DFT results

With DFT (r2SCAN), we obtain for orthorhombic Cu10 In1 La1 in Pmmm, no. 47 a formation energy from the elements of -0.1 eV atom⁻¹.
Calculations on monoclinic Ge1 Rb1 Se3 Tl1 in C2/m, no. 12 with r²SCAN+rVV10 yield a shortest Ge–Se bond length of 2.31 Å, a shortest Tl–Se bond length of 3.05 Å and a shortest Rb–Se bond length of 3.44 Å.
Calculations on Ba2ZnSi in P21/m with DFT (r2SCAN) yield a CIE L* of 69, a CIE a* of 0.00, a CIE 1976 b* coordinate of -4 and a chroma (C*_ab) of 4.
With r²SCAN+rVV10, we obtain for tetragonal Ca2 K2 P1 Sb1 in P4mm, no. 99 an energy above the hull (EAH) of 31 meV atom⁻¹, an E_coh of 3.06 eV atom⁻¹, a density ρ of 2.49 g cm⁻³ and a ΔE_f with SOC of -0.954 eV atom⁻¹.
With DFT (r2SCAN), we obtain for tetragonal Ir2 Sc1 Y2 in P4/mbm, no. 127 an Y 4d electron count per atom (filled states) of 2.0, an occupied Y 4d band centre relative to E_F of -2.53 eV, a Sc 3d electron count per atom (filled states) of 1.7, an occupied Sc 3d band centre relative to E_F of -1.86 eV, an Ir 5d electron count per atom (filled states) of 8.2 and an occupied Ir 5d band centre relative to E_F of -2.58 eV.
With r²SCAN+rVV10, we obtain for LaGdO2I2 in P4mm a modulus of the gadolinium nuclear quadrupole coupling e²Qq/h of 565 MHz, a Gd NQR frequency ν_NQR (highest line) of 283 MHz, an EFG V_zz (O) of -1.17 ×10²¹ V/m², an EFG asymmetry parameter η at the O site of 0.35, a modulus of the oxygen nuclear quadrupole coupling e²Qq/h of 0.723 MHz and an O NQR frequency ν_NQR (highest line) of 0.212 MHz.
Calculations on trigonal Ag1 Al1 Cl6 Mg1 in P-31c, no. 163 with r²SCAN shifted to the HSE06 gap yield a long-wavelength index of refraction of 1.79, an ε_∞ of 3.22, a refractive index at a wavelength of 589 nm of 1.82, an optical birefringence (λ → ∞) of 0.003, a 589 nm birefringence of 0.002 and an Abbe number of 44.
With DFT (r2SCAN), we obtain for tetragonal Cu1 Li3 N2 Sr1 in I41md, no. 109 a mean Li Bader volume of 3.3 Å3, a mean Sr Bader volume of 19.5 Å3, a mean Cu Bader volume of 21.3 Å3 and a mean N Bader volume of 21.8 Å3.
With r²SCAN+U+rVV10, we obtain for monoclinic Cl7 Mo1 Tl3 in Cm, no. 8 a shortest Mo–Cl bond length of 2.37 Å and a shortest Tl–Cl bond length of 2.83 Å.
With DFT (r2SCAN), we obtain for hexagonal Ac2 Mg6 Si3 in P-62m, no. 189 a plasma energy of 1.35 eV, an RMS Fermi velocity of 3.52 ×10⁵ m/s, a ρλ of 106 ×10⁻¹⁶ Ω m², an ω_p,min of 1.25 eV, a max. plasma freq. of 1.52 eV and a figure of merit ρλ along the optimal transport axis of 84.4 ×10⁻¹⁶ Ω m².
Calculations on orthorhombic Ca1 Ru1 Zn3 in Cmcm, no. 63 with DFT (r2SCAN) yield a plasma energy of 3.81 eV, an RMS Fermi velocity of 4.83 ×10⁵ m/s, a ρλ of 17.5 ×10⁻¹⁶ Ω m², an ω_p,min of 3.65 eV, a max. plasma freq. of 3.92 eV and a figure of merit ρλ along the optimal transport axis of 16.2 ×10⁻¹⁶ Ω m².
With DFT (r2SCAN), we obtain for orthorhombic Ga2 Sc3 Zn9 in Immm, no. 71 an orbital-resolved DOS at E_F for Sc 3d (eV⁻¹ per Sc atom) of 1.03, an orbital-resolved DOS at E_F for Zn 3d (eV⁻¹ per Zn atom) of 0.012, an orbital-resolved DOS at E_F for Ga 4s (eV⁻¹ per Ga atom) of 0.033 and an orbital-resolved DOS at E_F for Ga 4p (eV⁻¹ per Ga atom) of 0.33.